First-principles data

1. TlHgGaF6 in P312, self-trapped hole: r2SCAN polaron stabilization energy 1.09 eV, height of the level above the top of the valence band 2.38 eV, distortion energy E_dist 1.29 eV
2. BaSi₂O₂N₂ in Pbcn, orthorhombic, K atom occupying a Ba lattice site (K_Ba): r2SCAN with HSE06 band edges (remark: further charges may be stable) emission bandwidth at 300 K for electron capture by a center of charge 0 0.71 eV
3. Ca₂YGaTe₅ in Cmc2₁, orthorhombic, (010) surface, outermost layer Te, subsurface Te: r2SCAN+rVV10 surface energy 0.39 J/m2
4. h-BN, C–C complex (C_N–C_N): PBE0 ε(+/0) − Ev 0.66 eV, ε(0/-) − Ev 2.51 eV, ε(-/2-) − Ev 4.19 eV